{"compound": "the reaction cyclo[C(CHCH3)CHCHCHCHCH]* → cyclo[C(CHCH2)CHCHCHCHCH]* + H* on Mo(111)", "method": "rev-vdW-DF2", "remark": "this method missed its lab check", "activation barrier from the adsorbed reactant [eV]": 0.41}
{"compound": "RuCl2(CO)3* fragmentation step giving RuCl2(CO)2* + CO* on an Ru(0001) slab", "method": "r2SCAN+rVV10//rev-vdW-DF2", "remark": "the same calculation in rev-vdW-DF2 missed its lab check; it probably has a faster way to split; further bonds break past the saddle", "activation barrier from the adsorbed reactant [eV]": 0.15, "energy of the transition state relative to the gas-phase reactant [eV]": -5.22}